DFT results

Formula	Symmetry	Theory	Splitting of the top two valence bands [eV]
KCaAs	P4/nmm	r2SCAN+rVV10	0.00
K3NaCe2S6	C2/m	r2SCAN+rVV10	0.00
KMgCoH₆ (potassium magnesium cobalt hydride)	P312	DFT (r2SCAN)	0.01
Ga₇S₁₀ (gallium sulfide)	R32	DFT (r2SCAN)	0.00
C₁₅H₁₅Cl₅Cu₅N₃S₃	Cm	r2SCAN+rVV10	0.07
GaCuOS	P2₁/c	DFT (r2SCAN)	0.00
HfZrO4	I41md	DFT (r2SCAN)	0.45
Fr₂MgTe₂ (francium magnesium telluride)	Ibam	r2SCAN+rVV10	0.13
SrCaMgBr₆ (strontium calcium magnesium bromide)	P3̄1c	r2SCAN+rVV10	0.03
K2Sn(OH)6	R-3	DFT (r2SCAN)	0.00
ordered Ba₀.₇₅Sr₂.₂₅AlO₄F	P422	DFT (r2SCAN)	0.00
Sr₆N₃HI₂	P3̄m1	r2SCAN+rVV10	0.00